Computed values

compound & symmetry & system & functional & remark & result \\
\hline
Ir (iridium) & Fm-3m & cleavage fracture along a (111) sheet of H_i defects, Γ_H = 7.82 nm⁻² (1 per 2 primitive 2D cells), cell charge q = 0, cleaved between atomic planes spaced by 2.22 Å & PBEsol on rescaled r2SCAN geometries & not checked against measurements & ideal work of separation to form two relaxed surfaces 3.54 J/m^2 \\
Cu (copper) & Fm-3m & cleavage fracture on a (100) plane decorated with Be_Cu substitutional defects, Γ_Be = 3.92 nm⁻² (1 per 4 primitive 2D cells), cell charge q = 0, cleaved between atomic planes spaced by 1.79 Å & PBEsol on rescaled r2SCAN geometries & not checked against measurements & ideal work of separation to form two relaxed surfaces 3.69 J/m^2 \\
Mg (magnesium) & P6_3/mmc & decohesion between adjacent (11-20) planes, cleaved with a step, in-plane cell dimensions 5.14 × 10.99 Å & PBEsol on rescaled r2SCAN geometries & not checked against measurements & ideal work of separation to form two relaxed surfaces in the most favorable configuration found with r2SCAN 1.611 J/m^2 \\